When NbTeSe in P3m1 is calculated with r2SCAN+rVV10, the reflectance (450 nm) is 34 %, the reflectance (550 nm) is 33 %, the reflectance (633 nm) is 38 % and the reflectance (650 nm) is 39 %.
When HfZr3Si2 in Fmm2 is calculated with DFT (r2SCAN), the reflectance (450 nm) is 49 %, the reflectance (550 nm) is 50 %, the reflectance (633 nm) is 52 % and the reflectance (650 nm) is 52 %.
When Hf2FeAl in P4/mmm is calculated with DFT (r2SCAN), the reflectance (450 nm) is 54 %, the reflectance (550 nm) is 52 %, the reflectance (633 nm) is 53 % and the reflectance (650 nm) is 52 %.
When VPt2Zn in P4/mmm is calculated with DFT (r2SCAN), the reflectance (450 nm) is 58 %, the reflectance (550 nm) is 58 %, the reflectance (633 nm) is 57 % and the reflectance (650 nm) is 57 %.